Simulation summary

## clean NiSi(010) slab (Miller indices referred to the Pnma cell with b shortest), surface Ni atom (bonded to 4 Si, and to N and Co of the adsorbate; level with the adsorbate-free surface's top heavy atom) beside intact adsorbed Co(CO)3(NO), coverage 0.89 per nm²
PBEsol ΔSCF on r2SCAN+rVV10 geometries results
remark: its lab check passed, but had no case like this; the thin slab distorts; the surface is metastable, as it has a lower form; partly dissociated, with a bond stretched by over 18%; a bond of the surface opens
Ni 2p3/2 binding energy shift relative to the substrate peak: -0.59 eV

## germanium, defect pair of the vacancy and the vacancy (VGe–VGe), at the measured lattice, charge -3, spin 1/2, about C1 symmetry, nucleus: Ge with 3 Ge at 2.48 to 2.52 Å, 3.29 Å from the atom with the most spin
HSE06 results
remark: probably depends on the cell's size; sensitive to the k-mesh; the isotropic part lacks core polarization
principal HFCC A(⁷³Ge), smallest in magnitude: -124 MHz
germanium-73 hyperfine tensor eigenvalue with the middle absolute value: -125 MHz
largest-magnitude principal value of the ⁷³Ge hyperfine tensor: -143 MHz

## O_N substitutional defect at the 180° DW on (21-30) in wz-AlN, an IDB* with a kink every 2½ cells, whose step moves those kinks, at +2% biaxial strain across the polar axis, charge +1, one defect per 82 Å² of wall
HSE06 on r2SCAN+rVV10 geometries results
remark: not checked against measurements; uncorrected for its images' field, which can attract the wall
migration barrier for the domain-wall step through the defect, easier direction: 0.673 eV
domain-wall step barrier through the defect, harder direction: 0.674 eV
overall activation energy for the domain wall to cross the defect, easier direction: 0.948 eV
maximum cumulative energy rise as the domain wall passes the defect, harder direction: 1.002 eV

## wurtzite-type AlN with lanthanum substituted on 16.7% of the cation sites, (0001) film at +2% biaxial strain, one quasi-random Al40La8N48 cell
LDA results
remark: the same calculation in r2SCAN+rVV10 missed its lab check
basal-plane high-frequency permittivity ε_∞,11, 3 ∥ c: 5.58
ε_∞,∥: 5.67

## cyclo-[CH2CH2CH2CH2CHCH] on Al-terminated Al3Ti(110)
detailed balance with unit sticking on optB88-vdW//rev-vdW-DF2 results
remark: the same calculation in rev-vdW-DF2 missed its lab check on binding energies
log10 k_des (s⁻¹) at 200 °C: 9.8
log10 k_des (s⁻¹) at 300 °C: 10.8
log10 k_des (s⁻¹) at 400 °C: 11.5

## InGaZnO4 (amorphous), O atom (bonded to 1 In, 1 Ga and 1 Zn; 2.93 Å from the defect) at an O vacancy holding two H (charge 0; as two H on metals; the missing O was bonded to 2 Ga and 1 Zn; nearest metals Ga at 1.7 Å, Ga at 1.9 Å, Zn at 2.0 Å, Zn at 3.8 Å and In at 3.9 Å)
r2SCAN results
remark: such values missed their lab check; a learned potential made the glass
oxygen-17 quadrupolar coupling C_Q: 5.21 MHz
asymmetry parameter η of the electric field gradient tensor: 0.13

## perovskite compound LaGaO3, stress-free, space group Pnma
PBEsol results
remark: not checked against measurements
lowest optical phonon frequency at q = 0 (20-atom cell, no non-analytic correction): 77 1/cm
max. optical phonon freq. at Γ (20-atom cell, no NAC): 680 1/cm

## β-Si3N4(0001) with NH2 and NH coverages of 6.0 and 6.0 nm⁻², etch step (*N)2(*NH)Hf(NH2) + HF(g) + H2O(g) → (*N)2(*NH)HfF + H2O(g) + NH3(g) (HF replacing NH2, with H2O as the proton's relay; Hf in place of the reacting Si atom; the site also has a dative bond to *NH), 1.50 nm² cell
HSE06-D3(BJ)//r2SCAN+rVV10 results
remark: not checked against measurements; a lower adsorbed state, with the proton already passed, may exist
co-adsorption energy of the two reactant molecules (negative if bound): -1.21 eV

## gas-phase dissociative ionization e⁻ + InMe(iPr) → In(iPr) + CH3⁺ + 2 e⁻
CCSD(T)//ωB97X-D3(BJ) results
remark: not checked against measurements
0 K thermochemical threshold energy: 10.91 eV

## cyclo[C(CH2CH3)CH2CHCHCHCH](ads) on Mo(321)
rev-vdW-DF2 results
Bader charge on the adsorbate (net): -0.97 e
adsorption-induced work function shift Δφ for a surface area of 1.11 nm² per adsorbate: -0.74 eV
highest unscaled harmonic adsorbate frequency ω_max: 3093 1/cm

## gaseous RuCp(allyl), name: (allyl)(cyclopentadienyl)ruthenium
B2GP-PLYP-D3(BJ)//ωB97X-D3(BJ) results
remark: not checked against measurements
vertical IE: 7.07 eV
adiabatic ionization potential: 6.70 eV
vertical first electron affinity: 0.39 eV
adiabatic electron affinity (EA_a): 0.68 eV
anion VDE: 1.09 eV

## a Si dangling bond (backed by two C and one N) near the interface of nitrided SiO2 on 4H-SiC(11-20), 0.6 Å into the 4H-SiC from interface 1, total charge 0, reaction: Si-H + H2O → Si-OH + H2
HSE06 results
remark: one path at one site in one model; not checked against measurements
E_IS − [E(neutral passivated site) + E(H2O, gas)]: 0.55 eV
relative energy of the transition structure (zero: neutral passivated defect alone + gaseous H2O): 1.65 eV
energy of the final state with respect to the neutral passivated site alone and a free H2O molecule: 0.21 eV

## freestanding (001)-oriented monoclinic HfO2 (P21/c) thin film with a thickness of 8 cation layers, with 2 × (O replaced by 2 F) on each face per 26 Å² cell
one-shot HSE06 on r2SCAN+rVV10 orbitals and geometries results
remark: not checked against measurements; the k-mesh can miss a band edge
ionization energy averaged over both surfaces: 10.27 eV
electron affinity χ (two-surface average): 4.43 eV
theoretical band gap E_g (counting any surface states): 5.84 eV

## interstitial O near the interface of Al2O3 on GaN(0001), 3.1 Å into the amorphous Al2O3 from interface 1, the Ga face, (0001), of GaN against Al2O3, bonded to 2 Al + 1 O at charge 0, bonded to 3 Al at charge -2
HSE06 results
remark: one site in one model; shallow levels aren't counted
thermodynamically stable charge state for E_F at the GaN valence band maximum: 0.00 e
lowest-energy charge state with the Fermi level at the GaN CBM: -2 e

## clean α-Al2O3(0001), reaction Al* + NbCl5(g) → [1 Nb in Al's place, with 2 Cl adsorbed]* + AlCl3(g) at a top Al atom (originally bonded to 3 O), 1.37 nm² cell
ωB97M-V//r2SCAN+rVV10 results
remark: not checked against measurements
ΔE_rxn of the conversion: -2.37 eV

## α-aluminum fluoride, Mg atom occupying an Al lattice site (MgAl), with the pure elements as reservoirs
r2SCAN with HSE06 band edges results
remark: not checked against measurements
E_form (E_F at midgap): 1.90 eV
thermodynamically stable charge state at E_F = E_VBM + E_g/2: -1 e